Formula, Space group, Theory, ΔEf [eV atom⁻¹]
C12H12Cl4N10Zn, P-1, r²SCAN+rVV10, -0.14
PbCo(SO4)2, C2/m, r²SCAN+U, -1.61
Ca2RhSn2, C2/m, DFT-r2SCAN, -0.74
K2InSb, Pbcm, r²SCAN+rVV10, -0.51
C10H10O4, P-1, r²SCAN+rVV10, -0.38
Sc2MgRh, Immm, DFT-r2SCAN, -0.47
YMgGa, P-62m, DFT-r2SCAN, -0.58
YCuAu, Cmcm, DFT-r2SCAN, -0.58
LaPd3Al5, Cmcm, DFT-r2SCAN, -0.77
A15 triniobium germanide, -, DFT-r2SCAN, -0.33
Pt4Sn5, P63/mmc, DFT-r2SCAN, -0.54
MgAg3Au2, Cmmm, DFT-r2SCAN, -0.21
Fe3Ni4Ir, C2/m, DFT-r2SCAN, -0.11
Y6C2OS3, C2/m, DFT-r2SCAN, -1.95
Rb2KGaBi2, Ibam, r²SCAN+rVV10, -0.44
Sc3IrCu2Al3, P-62m, DFT-r2SCAN, -0.64
RbCr2F7, P2/m, r²SCAN+U, -3.04
CsGdCrS3, Cmcm, r²SCAN+rVV10, -1.67
KCaBiCl6, P-31c, r²SCAN+rVV10, -2.00
Sc2Rh, Fd-3m, DFT-r2SCAN, -0.71
Ca2Zn4GaAl3, P-4m2, DFT-r2SCAN, -0.30
LiBiCdF6, P-31c, DFT-r2SCAN, -2.64
Ba2GaAsTe5, Pnma, r²SCAN+rVV10, -1.09
ScCoPtGa, F-43m, DFT-r2SCAN, -0.78